Computed values

the coincidence interface of Ru(0001) with Ti-terminated TiN(111), matched at 16:13 surface cells, rotated by 13.9°, TiN strained by 0.3% and 0.3%; r2SCAN (remark: an idealized interface); lowest formation energy of an interfacial Ru vacancy (against bulk Ru): 1.70 eV; lowest formation energy of an interfacial Ru interstitial (against bulk Ru): 4.43 eV